Simulation summary

Crystal & Symmetry & System & Method & Remark & Result \\
\hline
Sr5Sn3 & Fmmm & - & PBEsol+D3(BJ) & - & calculated gap between filled and empty levels 0.000 eV \\
PbSnSeTe & R-3m & - & DFT (PBEsol) & - & calculated gap between filled and empty levels 0.036 eV \\
Hf$_{2}$WIrO$_{8}$ & Cmmm & neutral interstitial B atom, 24-atom simulation cell & r2SCAN meta-GGA & doubtful & calculated gap between filled and empty levels 0.000 eV \\
quadruple perovskite CaCu$_{3}$Mn$_{4}$O$_{12}$ & Im$\bar{3}$ & - & r2SCAN+rVV10 & doubtful: the cells may be in different spin or electronic states, so their differences needn't come from the stated change & calculated gap between filled and empty levels 0.137 eV \\
MgTaIrZn & F$\bar{4}$3m & Cu at the Ir position, substituted fraction x = 1/8 & vdW-DF2 & - & calculated gap between filled and empty levels 0.000 eV \\
Sc4Al3N7 & R3m & Se substituting for N (site 3 of 7), 14.3% Se & r2SCAN meta-GGA & - & calculated gap between filled and empty levels 0.000 eV \\
Mg3BN3 & P63/mmc & Se substituting for B, 12.5% Se & B3LYP & - & calculated gap between filled and empty levels 1.819 eV; net spin moment of the cell 1 μB; largest spin moment on one atom 0.189 μB \\
Pt$_{4}$S$_{4}$SeTe$_{3}$ & Cm & P at the S position (site 1 of 3), substituted fraction x = 1/12 & HSE06 hybrid DFT & - & calculated gap between filled and empty levels 0.000 eV \\
tetraarsenic triselenide & R$\bar{3}$m & Bi at the Se position (6-fold site), substituted fraction x = 1/21 & optPBE-vdW & - & calculated gap between filled and empty levels 0.000 eV \\
Hg3SSeTe & Imm2 & - & BLYP & - & calculated gap between filled and empty levels 0.000 eV \\
Ti$_{4}$AlN$_{3}$ & P6$_{3}$/mmc & C at the N position (site 1 of 2), doped with 16.7% carbon & vdW-DF3-opt2 & - & calculated gap between filled and empty levels 0.000 eV \\
BaCaSn$_{2}$O$_{6}$ & Pmn2$_{1}$ & neutral Sn vacancy, 40-atom simulation cell & HISS & - & calculated gap between filled and empty levels 1.449 eV; net spin moment of the cell 4 μB; largest spin moment on one atom 0.799 μB \\
gamma-GaSe & R3m & V substituting for Ga (site 2 of 2), 25% V & r2SCAN+rVV10 & doubtful: the moment doesn't fit the electron count, so bands are partly filled on this k-mesh & calculated gap between filled and empty levels 0.000 eV \\
CdHg3Se4 & I-42m & Cl substituting for Se, 1 in 16 & HSE06 hybrid DFT & - & calculated gap between filled and empty levels 0.000 eV; calculated widest gap near the Fermi level 0.226 eV \\
InNbO4 & P2/c & Mn substituting for In, 1 in 4 & HISS & - & calculated gap between filled and empty levels 3.258 eV; net spin moment of the cell 4 μB; largest spin moment on one atom 3.560 μB \\
Li$_{5}$CuO$_{4}$ & C2/m & - & HSE06 hybrid DFT & - & calculated gap between filled and empty levels 2.671 eV \\
barium zirconium oxide & Imma & Bi at the Zr position, substituted fraction x = 1/8 & HSE06 hybrid DFT & - & calculated gap between filled and empty levels 0.000 eV \\
SnSi9 & I-4 & neutral Sn interstitial, 30-atom cell & DD-r2SCANH & - & calculated gap between filled and empty levels 0.000 eV \\
Mn$_{2}$FeC$_{6}$N$_{6}$ & P$\bar{3}$1m & neutral Mn vacancy, 30-atom simulation cell & DD-r2SCANH & - & calculated gap between filled and empty levels 2.707 eV; net spin moment of the cell 3 μB; largest spin moment on one atom 4.538 μB \\
TiSn$_{3}$SSe$_{7}$ & P3m1 & P at the Se position (site 4 of 7), substituted fraction x = 1/28 & r2SCAN meta-GGA & doubtful: the moment doesn't fit the electron count, so bands are partly filled on this k-mesh & calculated gap between filled and empty levels 0.000 eV \\
cubic dimagnesium germanide & - & Cr at the Mg position, substituted fraction x = 1/32 & r2SCAN meta-GGA & - & calculated gap between filled and empty levels 0.000 eV \\
RbKPb2I6 & R3 & Se substituting for I (site 1 of 2), 1 in 18 & CAM-B3LYP & - & calculated gap between filled and empty levels 3.646 eV; largest spin moment on one atom 0.743 μB \\
HfSn$_{4}$Se$_{10}$ & P$\bar{3}$m1 & I at the Se position (site 3 of 5), substituted fraction x = 1/30 & DFT-LDA & - & calculated gap between filled and empty levels 0.000 eV \\
Pb$_{6}$Sn$_{2}$S$_{7}$Se & Pmmm & In at the Sn position, substituted fraction x = 1/4 & N12 & - & calculated gap between filled and empty levels 0.000 eV \\